Simulation summary

Calculations on triclinic Mg7AgSi4 (P-1, #2) (dopants on nearby sites) with OFR2 yield a density of states N(E) averaged over approximately EF ± 0.4 eV of 0.272 states/eV per atom.
With OFR2, we obtain for monoclinic ZrNi2Al5 (C2/m, #12) a density of states N(E) averaged over approximately EF ± 0.4 eV of 0.306 states/eV per atom.
Calculations on orthorhombic Y2GaTe (Cmcm, #63) with r2SCAN yield a density of states N(E) averaged over approximately EF ± 0.2 eV of 0.599 states/eV per atom.
Calculations on neutral antisite tellurium on the cadmium sublattice (Te_Cd) (site 3 of 5) in monoclinic Cd5STe4 (Cm, #8) (30-atom supercell, referenced to the pure elements) with PBEsol yield an E_f of 2.16 eV.
With HISS, we obtain for neutral antisite palladium on the platinum sublattice (Pd_Pt) in orthorhombic MgPtPdAu (Pmmm, #47) (simulation box of 32 atoms) a density of states N(E) averaged over approximately EF ± 0.4 eV of 0.324 states/eV per atom.
Calculations on a substitutional arsenic impurity at the sulfur site (As_S) in 1T-niobium(IV) sulfide (P-3m1, #164) (1/18 substitution) with r2SCAN+D3(BJ)-ATM yield an energy of substitution of 1.65 eV.
With optB88-vdW, we obtain for a (110) film of Nb5Pd4As4 (about 7 Å thick) a density of states N(E) averaged over approximately EF ± 0.2 eV of 0.464 states/eV per atom.
Calculations on orthorhombic TaCo (010) (Cmcm, #63) (slab thickness = 12.4 Å) with EAM (force field) yield a γ_surf of 2.18 J/m^2.
Calculations on P substituting for Sb in CuSbF6 (Fm-3m) (1 in 4) with PET-OMat-S (machine-learned potential) yield an energy of substitution of -1.23 eV.
With HSE06, we obtain for orthorhombic Ag2BiO3 (Pnn2, #34) a formation energy of -0.48 eV per atom.
With MACE-MPA-0 (machine-learned potential), we obtain for tetragonal Rh6CoNiAl8 (I4/mmm, #139) a GH of 98.29 GPa, a Young's modulus (Voigt–Reuss–Hill average) of 252.6 GPa, a highest phonon frequency at q = 0 for the cell used in the calculation of 365.6 cm^-1, a Rh3CoAl4–Rh3NiAl4 mixing energy (P4/mmm endmembers as reference) of 4.221 meV atom⁻¹, a Poisson's ratio (Voigt–Reuss–Hill average) of 0.285 and a longitudinal sound speed in the polycrystalline material of 6.595 km/s.
With rMS-RPBEl, we obtain for the (110) surface of BaMg (P4/mmm) (12.2 Å film) an electron work function of 2.26 eV.